DFT results

TASK on r²SCAN geometries gives P-site-doped GaP (F-43m) with 3.9×10²⁰ C atoms per cm³ (1.56% of that sublattice) (neutral dopants on a regular lattice, r2SCAN cell of the dopant-free crystal, SOC off) (remark: not checked against measurements) a valence band maximum minus Fermi energy for the pristine crystal with an equal number of holes in the rigid-band picture of 0.145 eV and a D(E<sub>F</sub>) for rigid bands of the pure host at matched hole density of 4e+21 per eV per cm³. TASK on r²SCAN geometries gives Si3Ge (P-4m2) with B on 1.04% of the Si sites (3.8×10²⁰ cm⁻³) (ordered alloy, periodic array of neutral dopants, site beside 4 Si, at the undoped r2SCAN lattice, site symmetry -42m, no spin-orbit coupling) (remark: not checked against measurements; another form is close in energy, and other methods may prefer it) a Fermi level position below the valence band maximum of 0.208 eV and an E<sub>C</sub> − E<sub>F</sub> of 0.933 eV.